DFT results

ordered Sr₀.₈Ca₀.₂Te (space group I4/mmm) was studied in PBEsol, where its elastic stiffness constant C13 equals 10.97 GPa, its elastic stiffness constant C33 equals 87.87 GPa, its elastic stiffness constant C44 equals 15.33 GPa, its isotropic Poisson ratio (VRH) equals 0.245, its longitudinal sound speed in the polycrystalline material equals 3.694 km/s and its S-wave velocity of the polycrystalline material equals 2.145 km/s.
Within GFN1-xTB (tight binding), TiSi₃C₄ (space group P3m1) is found to have an elastic stiffness constant C13 of 97.51 GPa, an elastic stiffness constant C33 of 337.0 GPa, an elastic stiffness constant C44 of 61.66 GPa, an isotropic Poisson ratio (VRH) of 0.292, a longitudinal sound speed in the polycrystalline material of 9.698 km/s and a S-wave velocity of the polycrystalline material of 5.256 km/s.
ScAgAl (space group P-6m2) was studied in HSE06, where its elastic stiffness constant C13 equals 50.18 GPa, its elastic stiffness constant C33 equals 121.8 GPa, its elastic stiffness constant C44 equals 49.46 GPa, its isotropic Poisson ratio (VRH) equals 0.246, its longitudinal sound speed in the polycrystalline material equals 5.506 km/s and its S-wave velocity of the polycrystalline material equals 3.197 km/s.
Within PBEsol, CaMgLi (space group I4mm) is found to have an elastic stiffness constant C13 of 17.46 GPa, an elastic stiffness constant C33 of 32.03 GPa, an elastic stiffness constant C44 of 17.26 GPa, a direction-averaged Drude plasma frequency of 4.649 eV, an ωp (basal plane) of 4.790 eV and a ħω_p,c of 4.353 eV.
Within PBEsol, In₂Se₅ (space group I4/m) is found to have an elastic stiffness constant C13 of 11.35 GPa, an elastic stiffness constant C33 of 78.34 GPa, an elastic stiffness constant C44 of 10.66 GPa, an isotropic Poisson ratio (VRH) of 0.216, a longitudinal sound speed in the polycrystalline material of 2.862 km/s and a S-wave velocity of the polycrystalline material of 1.723 km/s.
Cd₃Mg₃S₂Se₄ (space group P-3m1) was studied in r2SCAN, where its elastic stiffness constant C13 equals 44.45 GPa, its elastic stiffness constant C33 equals 127.2 GPa, its elastic stiffness constant C44 equals 40.10 GPa, its isotropic Poisson ratio (VRH) equals 0.261, its longitudinal sound speed in the polycrystalline material equals 4.905 km/s and its S-wave velocity of the polycrystalline material equals 2.791 km/s.
LuGaAl₂S₆ (space group R3m) was studied in PBEsol, where its elastic stiffness constant C13 equals 11.11 GPa, its elastic stiffness constant C33 equals 31.92 GPa, its elastic stiffness constant C44 equals 8.86 GPa, its isotropic Poisson ratio (VRH) equals 0.256, its longitudinal sound speed in the polycrystalline material equals 3.970 km/s and its S-wave velocity of the polycrystalline material equals 2.273 km/s.
Sc₂CoAg (space group P4/mmm) was studied in HSE12s, where its elastic stiffness constant C13 equals 55.90 GPa, its elastic stiffness constant C33 equals 120.9 GPa, its elastic stiffness constant C44 equals 55.59 GPa, its maximum site-projected spin moment equals 1.899 μ_B, its isotropic Poisson ratio (VRH) equals 0.259 and its longitudinal sound speed in the polycrystalline material equals 5.048 km/s.
Within PBEsol, Li₂TlSbBr₆ (space group R-3) is found to have an elastic stiffness constant C13 of 8.54 GPa, an elastic stiffness constant C33 of 21.36 GPa, an elastic stiffness constant C44 of 6.49 GPa, an isotropic Poisson ratio (VRH) of 0.276, a longitudinal sound speed in the polycrystalline material of 2.431 km/s and a S-wave velocity of the polycrystalline material of 1.352 km/s.
Within WC, CuGa3P2Se2 (space group P-4m2) is found to have an elastic stiffness constant C13 of 59.45 GPa, an elastic stiffness constant C33 of 111.3 GPa, an elastic stiffness constant C44 of 46.53 GPa, an isotropic Poisson ratio (VRH) of 0.290, a longitudinal sound speed in the polycrystalline material of 5.108 km/s and a S-wave velocity of the polycrystalline material of 2.777 km/s.
Within HSE06, CdB2TiO6 (space group R-3) is found to have an elastic stiffness constant C13 of 94.66 GPa, an elastic stiffness constant C33 of 166.7 GPa, an elastic stiffness constant C44 of 45.61 GPa, an isotropic Poisson ratio (VRH) of 0.305, a longitudinal sound speed in the polycrystalline material of 7.269 km/s and a S-wave velocity of the polycrystalline material of 3.850 km/s.
Pb₂HfTiO₆ (space group R3) was studied in PBEsol, where its elastic stiffness constant C13 equals 19.54 GPa, its elastic stiffness constant C33 equals 13.21 GPa, its elastic stiffness constant C44 equals 16.39 GPa, its isotropic Poisson ratio (VRH) equals 0.238, its longitudinal sound speed in the polycrystalline material equals 3.019 km/s and its S-wave velocity of the polycrystalline material equals 1.770 km/s.
Within HSE06, CaFe₂Si₂N (space group I4/mmm) is found to have an elastic stiffness constant C13 of 67.19 GPa, an elastic stiffness constant C33 of 322.6 GPa, an elastic stiffness constant C44 of 77.79 GPa, a maximum site-projected spin moment of 2.541 μ_B and an isotropic Poisson ratio (VRH) of 0.321.
MgCdZnSe₃ (space group R3m) was studied in PBEsol, where its elastic stiffness constant C13 equals 37.47 GPa, its elastic stiffness constant C33 equals 92.65 GPa, its elastic stiffness constant C44 equals 14.17 GPa, its isotropic Poisson ratio (VRH) equals 0.354, its longitudinal sound speed in the polycrystalline material equals 3.997 km/s and its S-wave velocity of the polycrystalline material equals 1.900 km/s.
TaPt₂ (space group I4/mmm) was studied in PBEsol, where its elastic stiffness constant C13 equals 190.1 GPa, its elastic stiffness constant C33 equals 497.6 GPa, its elastic stiffness constant C44 equals 103.5 GPa, its direction-averaged Drude plasma frequency equals 4.594 eV, its ωp (basal plane) equals 4.727 eV and its ħω_p,c equals 4.316 eV.
Cd3MgSTe3 (space group P3m1) was studied in PBEsol, where its elastic stiffness constant C13 equals 30.30 GPa, its elastic stiffness constant C33 equals 71.07 GPa, its elastic stiffness constant C44 equals 10.70 GPa, its isotropic Poisson ratio (VRH) equals 0.361, its longitudinal sound speed in the polycrystalline material equals 3.420 km/s and its S-wave velocity of the polycrystalline material equals 1.593 km/s.